Calculated properties

With HSE06 hybrid DFT, we obtain for a defect pair of hafnium-site calcium and oxygen-site carbon in monoclinic HfO2 (P21/c) (charge 0, spin 1, on the O site with 3 Hf at a mean 2.08 Å, about C1 symmetry, nucleus: O with 1 C at 1.33 Å, 2 Hf at 2.11 to 2.80 Å and 1 Ca at 2.25 Å, 1.33 Å from the atom with the most spin) a local p-channel spin population (PAW-sphere projection) of 0.195 electrons.
With HSE06 hybrid DFT, we obtain for a defect pair of an oxygen-site vacancy and aluminum-site calcium in corundum (Al2O3) (charge +2, spin 1/2, about C1 symmetry, nucleus: O with 4 Al at 1.87 to 2.01 Å, 2.52 Å from the atom with the most spin) a local p-channel spin population (PAW-sphere projection) of 0.091 electrons.
Calculations on Co on Hf's site in HfZrO4 (Pc) (polar orthorhombic phase, Hf and Zr in alternate (001) planes, charge -3, spin 1, about C1 symmetry, nucleus: O with 1 Zr at 2.01 Å, 1 Hf at 2.04 Å and 1 Co at 2.07 Å, 2.07 Å from the atom with the most spin) with HSE06 hybrid DFT yield a local p-channel spin population (PAW-sphere projection) of 0.006 electrons.
Calculations on Cd on Ga's site next to Mg on Ga's site in wurtzite GaN (P63mc) (charge -1, spin 1/2, about Cs symmetry, nucleus: N with 2 Ga at 1.91 Å, 1 Mg at 2.05 Å and 1 Cd at 2.25 Å, with the most spin) with HSE06 hybrid DFT yield a local p-channel spin population (PAW-sphere projection) of 0.430 electrons.
Calculations on F on O's site next to a vacancy of Y in cubic Y2O3 (Ia-3) (charge -1, spin 1/2, on the Y site with 6 O at a mean 2.28 Å, about C1 symmetry, nucleus: O with 3 Y at 2.28 to 2.40 Å, with the most spin) with HSE06 hybrid DFT (remark: this charge is never the stable one) yield a local p-channel spin population (PAW-sphere projection) of 0.686 electrons.
Calculations on a defect pair of a nitrogen-site vacancy and boron-site aluminum in h-BN (P63/mmc) (at the measured lattice, charge 0, spin 1/2, about C2 symmetry, nucleus: N with 2 B at 1.41 to 1.43 Å and 1 Al at 1.79 Å, 2.9 Å from the atom with the most spin, mean of 2 alike) with HSE06 hybrid DFT yield a local p-channel spin population (PAW-sphere projection) of 0.006 electrons.
With HSE06 hybrid DFT, we obtain for a defect pair of the hydrogen interstitial and gallium-site iron in β-Ga2O3 (C2/m) (charge 0, spin 2, on the Ga site with 6 O at a mean 2.00 Å, about C1 symmetry, nucleus: O with 2 Ga at 1.81 to 1.82 Å and 1 Fe at 1.99 Å, 1.99 Å from the atom with the most spin) a local p-channel spin population (PAW-sphere projection) of 0.032 electrons.
Calculations on hafnium-site nickel in hafnon (HfSiO4) (charge 0, spin 1, about C1 symmetry, nucleus: O with 1 Si at 1.61 Å, 1 Ni at 2.05 Å and 1 Hf at 2.21 Å, 2.05 Å from the atom with the most spin) with HSE06 hybrid DFT yield a local p-channel spin population (PAW-sphere projection) of 0.025 electrons.
Calculations on Se on O's site in monoclinic ZrO2 (P21/c) (charge +1, spin 1/2, on the O site with 3 Zr at a mean 2.09 Å, about C1 symmetry, nucleus: O with 4 Zr at 2.14 to 2.36 Å, 2.96 Å from the atom with the most spin) with HSE06 hybrid DFT (remark: this charge is never the stable one) yield a local p-channel spin population (PAW-sphere projection) of 0.013 electrons.
With HSE06 hybrid DFT, we obtain for a defect pair of a magnesium-site vacancy and oxygen-site nitrogen in rock-salt MgO (charge -1, spin 1, about C2v symmetry, nucleus: O with 5 Mg at 1.99 to 2.06 Å, 3.05 Å from the atom with the most spin, mean of 4 alike) a local p-channel spin population (PAW-sphere projection) of 0.021 electrons.
With HSE06 hybrid DFT, we obtain for a defect pair of nitrogen-site sulfur and aluminum-site lithium in wurtzite AlN (charge +1, spin 1, about Cs symmetry, nucleus: Li with 4 N at 1.87 to 2.34 Å, 1 S at 2.27 Å and 1 Al at 2.55 Å, part of the defect, 2.1 Å from the atom with the most spin) a local p-channel spin population (PAW-sphere projection) of 0.006 electrons.